First-principles data

Task: estimate the rev-vdW-DF2 result for SnGe6Se3Te4 [R3m] (+1.5% biaxial strain in the (0001) plane, other dimensions held) (remark: doubtful).
Answer: electron effective mass 0.32 m_e